Computed values

## CeIn4Al3(BO3)8 (R-3)
HSE results
cell volume per atom: 9.8 Å3/atom

## PbLa2Sb2Te3 (P4/nmm)
r2SCAN+rVV10 results
heat of formation: -1.22 eV per atom

## silver mercury iodide (Ag2HgI4) (P2/m), (001) face
r2SCAN+rVV10 results
IP: 5.62 eV

## barium metatantalate (BaTa2O6) (Fm-3m)
HSE results
cell volume per atom: 14.0 Å3/atom

## Na2GaRhSe4 (P2/m)
HSE results
computed band-gap energy: 1.70 eV

## Ti3Cu2Ga (Fd-3m), interstitial N
r²SCAN results
difference in total cell magnetic moment (with minus without one interstitial N atom): -0.76 μ_B

## YPt2 (Fd-3m)
GGA-PBEsol results
magnetic moment: 0.00 μB per atom

## tantala (Ta2O5) (C2/m)
HSE results
magnetic moment: 0.00 μB per atom